Simulation summary

Ni2Pd2SiGe3 (Pm, #6), superlattice period 1 + 1; PET-OMat-S (machine-learned potential); elastic Debye temperature: 322.9 K